Y4Ir (space group P4/nbm, tetragonal); PBE; volume 30 Å³/atom
CsMn2AsS (space group Cmmm); r²SCAN+rVV10; largest atomic moment 3.92 μB; magnetisation 0.00 T; lead of parallel spins over the best other order -474 meV per magnetic atom
ZrTiNi2Si2 (space group Pmn2_1, orthorhombic); r²SCAN; magnetic moment 0.0 μB/atom
ScPdZn (space group Cmcm); r²SCAN; shear modulus 46 GPa; Young's modulus 122 GPa
CuScSe2 (space group P3m1, trigonal); r²SCAN+rVV10; formation energy -1.3 eV/atom
Cu2MgTe2 (space group R-3m, rhombohedral); r²SCAN+rVV10; calculated least direct gap 1.27 eV
LuSbO4 (space group Cmc2_1, orthorhombic); r²SCAN; bulk modulus 142 GPa
C5H3O2N2Cl (space group P1); r²SCAN+D4; density 1.79 g/cm³; energy above competing phases 503 meV/atom